First-principles data

LaZnAl2Si (I4mm) by r2SCAN -> shear modulus μ 43.4 GPa, elastic modulus (E) 111 GPa, Poisson ratio 0.28, D_calc 4.90 g/cm^3, B 84.6 GPa, universal anisotropy index A^U 0.64